- Ca₂BiS [R3̄m], (112̄0)-oriented surface, film 6.0 angstroms in thickness: optPBE-vdW (remark: doubtful) density of states within about 0.2 eV of the Fermi level 0.572 states/eV per atom
- Ir6Al2B [Fm-3m], (111) surface, 13.6 Å film: vdW-DF-cx density of states within about 0.2 eV of the Fermi level 0.663 states/eV per atom